DFT results

formula, system, functional, remark, Al 2p3/2 binding energy shift relative to the substrate peak [eV]
"bare, unpassivated (0001) surface of the α polymorph of Al2O3", "surface Al atom (bonded to 3 O, and to O of the adsorbate; 0.5 Å above the adsorbate-free surface's top heavy atom) beside intact adsorbed hexafluoroacetylacetone (enol), coverage 0.73 per nm²", PBEsol ΔSCF on r2SCAN+rVV10 geometries, "its lab check passed, but had no case like this; at best metastable, as a reacted form is lower; a bond of the surface opens", 0.40